DFT results

With GW (G0W0@PBEsol), we obtain for N2O (dinitrogen oxide) (Pnma, no. 62) a calculated minimum vertical band gap of 10.77 eV.

With r²SCAN+D3(BJ), we obtain for NbSe2H (R3m, no. 160) a hole effective mass mh* harmonically averaged over directions of 1.082 m_e.

With PET-MAD-S 1.6 (machine-learned potential), we obtain for Ba2Ga4Se3STe4 (Pm, no. 6) an E_f of -1.13 eV per atom.

With PET-OMAD-S (machine-learned potential), we obtain for In3BP4 (P-4m2) a mean atomic volume of 21.3 Å³/atom.

Calculations on TaNbP2 (Pmm2, no. 25) with r²SCAN+rVV10+SOC yield an E_f of -1.09 eV per atom.

With DFT (r2SCAN), we obtain for Mg5SSe4 (I4/mmm, no. 139) (+0.75% (001) biaxial strain) a relative change in the (001) interplanar spacing of -0.440 %.

With SCAN, we obtain for Na2WO4 (sodium wolframate) (Fd-3m, no. 227) a calculated band-gap energy of 5.57 eV.

With PET-OMat-S (machine-learned potential), we obtain for Ga3C (R-3m) a lowest zone-centre optic mode frequency (negative when imaginary) of 40.83 cm⁻¹.

With hybrid DFT (HSE06), we obtain for Ta2Si3C5 (P3m1, no. 156) (uniaxial strain ε = -0.75% along [0001]) a calculated band-gap energy of 0.00 eV.

With hybrid DFT (HSE06), we obtain for Rb5CuSbAs (R3m, no. 160) (using the Cs5CuSbAs cell parameters) an average nearest-neighbour interatomic distance of 3.270 Å and an average distance from the Rb site to its first coordination shell of 4.233 Å.

With PET-OMat-S (machine-learned potential), we obtain for Au2GeSSe2 (Cmc2_1, no. 36) (remark: doubtful: it relaxed to a cell whose proportions differ from the given one's by over 8%) a mean atomic volume of 31.0 Å³/atom.

With hybrid DFT (HSE06), we obtain for Al3AsSb2 (I-4m2) (-3% uniaxial strain along [001]) a calculated band-gap energy of 1.51 eV.

Calculations on hexagonal Na3Sb (P63/mmc) (at 4 GPa) with hybrid DFT (HSE06) yield a unit cell dimension a of 5.091 Å, a c of 8.997 Å, a density of 3.136 g/cm3, an average nearest-neighbour interatomic distance of 2.958 Å, a shortest Sb–neighbor distance in the first coordination shell of 2.940 Å and a largest Sb–ligand distance in the first coordination shell of 3.295 Å. In the lab, Na3Sb (Na3As type, P63/mmc) at ambient pressure shows a = 5.355, c = 9.496 Å. In the lab, Na3Sb (hexagonal, P63/mmc) at ambient pressure shows a density of 2.67 g/cm³ (calculated from crystal structure).

With MS-PBEl, we obtain for BaMgAl3 (I-4m2) (+2% uniaxial strain along [100], other dimensions held) a density of states within about 0.2 eV of the Fermi energy of 0.344 states/eV per atom, a strain energy per atom of 2.440 meV atom⁻¹ and a tension-positive uniaxial stress of 1.577 GPa.

With DFT (r2SCAN), we obtain for Ag2GeS3 (Cc, no. 9) (+0.5% (010) biaxial strain) a lowest zone-centre optic mode frequency (negative when imaginary) of 20.69 cm⁻¹.

With PET-OMat-S (machine-learned potential), we obtain for InAl2N3 (Imm2, no. 44) a mean phonon thermal conductivity κph at a temperature of 300 K of 73.20 W/(m·K) and a directionally averaged lattice thermal conductivity at 300 K without isotope scattering of 73.57 W/(m·K).

With PET-OMat-S+D3(BJ) (machine-learned potential), we obtain for Sc2S2Se (R-3m) (remark: without LO-TO splitting) a highest optical phonon frequency at Γ of 351 cm⁻¹.

Calculations on SrZrTeO6 (P312, no. 149) with DFT (r2SCAN) (remark: without LO-TO splitting) yield a highest optical phonon frequency at Γ of 688 cm⁻¹.

With r²SCAN+rVV10+SOC, we obtain for RhPt2Cd (C2/m) a mean atomic volume of 15.4 Å³/atom.

With AM05, we obtain for HfMoTi2Si4 (Pm, no. 6) a density of states within about 0.2 eV of the Fermi energy of 0.546 states/eV per atom.

Calculations on Hg2Zn2Se3Te (Cm) (+2.4% biaxial strain in the (001) plane) with BEEF-vdW yield a strain energy per atom of 5.531 meV atom⁻¹ and a half-trace of the in-plane stress tensor (compression negative) of 1.282 GPa.

Calculations on PtSb2 (platinum diantimonide) (Fm-3m, no. 225) with HSEsol yield a calculated band-gap energy of 0.00 eV. Measurements on PtSb2 (Pa-3) find a band gap of 0.1 eV.

Calculations on Li2AgCl3 (Immm, no. 71) with BEEF-vdW (remark: doubtful: the result may have an error that comes from the set-up or the analysis; without LO-TO splitting) yield a highest optical phonon frequency at Γ of 416 cm⁻¹.

Calculations on SrAg5 (F-43m, no. 216) with hybrid DFT (HSE06) (remark: without LO-TO splitting) yield a highest optical phonon frequency at Γ of 201 cm⁻¹.